Computed values

crystal & method & minimum interfacial distance [Å] & interface dipole [eV] \\
\hline
CoGa$_3$(100) (P4$_2$/mnm)/ZnTe(110) (F$\bar{4}$3m), coincidence cell 2 & r2SCAN+rVV10 & 2.51 & -0.360 \\